NiAs-type MgTe (space group P63/mmc)
functional: DFT (r2SCAN)
low-frequency dielectric constant: 18
lab value: MgTe (β, wurtzite, P63mc): static permittivity 6.1